Computed values

At the PET-OMat-S (machine-learned potential) level, rhombohedral calcium mercury iodide CaHgI2 in R-3m (+1.5% equibiaxial strain in (11-20)) shows a V/N of 49.9 Å³/atom.